First-principles data

| Crystal | Space group | Method | Result |
|---|---|---|---|
| GaSrH5 | F-43m | LDA | calculated band gap 2.63 eV |
| TaVSi | Imma | PBEsol+DMFT | largest lasting moment of a d shell in the paramagnet 0.200 μB; largest instantaneous moment of a d shell 1.831 μB; mass enhancement of the quasiparticles 1.155 |
| Na2AgAuSe2 | P-6m2 | MACE-MPA-0 (machine-learned potential) | volume 24.3 Å³ per atom |
| VTaSc6O2 | Fm-3m | r2SCAN+SOC | calculated band gap 0.00 eV |